F5 Rb1 Th1 (Pbcm, no. 57) was studied in HSE06, where its computed direct band gap equals 9.00 eV. Within Boltzmann equation in r2SCAN+U, with Ba's mass set to 87.6, double perovskite Ba<sub>2</sub>NiMoO<sub>6</sub> (temperature: 300, grain: 50, mass of: Ba, mass: 87.6) is found to have a mean relative phonon linewidth at 300 K (BTE, r2SCAN+U, one element's mass changed) of 1.36 %, a fraction of κ<sub>L</sub> due to wave-like tunneling at 300 K from the r2SCAN+U Boltzmann transport equation with one element's atomic mass altered of 3.61 %, a ratio of four-phonon to total scattering for heat-transporting modes at T = 300 K in an r2SCAN+U BTE calculation with the mass of one atomic species altered of 8.4 % and a phonon MFP at 50% κ<sub>L</sub> accumulation at 300 K from the r2SCAN+U BTE with the atomic mass of one element modified of 28.7 nm.